Simulation summary

At the HSE06//r²SCAN+rVV10 level, a single Bi atom adsorbed on clean InAs(110) (remark: the same calculation in r2SCAN+rVV10 missed its lab check on barriers) shows an adatom migration barrier for hopping in the second most favourable direction of 1.031 eV.

According to rev-vdW-DF2, a single C adatom on bare InP(110) (remark: the same calculation in r2SCAN+rVV10 missed its lab check on barriers; the adatom is only metastable, as it can enter the surface; the adatom is metastable, as it's lower once it enters or rearranges the surface; it may sink or react before it hops; the saddle lies beneath the surface) has an adatom migration barrier for hopping in the second most favourable direction of 1.366 eV.

According to RPBE, an individual Pt atom on the (110) surface of Al (remark: the same calculation in r2SCAN+rVV10 missed its lab check on barriers; the adatom is metastable, as it's lower once it enters or rearranges the surface) has an adatom migration barrier for hopping in the second most favourable direction of 1.504 eV and an E_exch, barrier for swapping with a top-layer atom of 0.532 eV.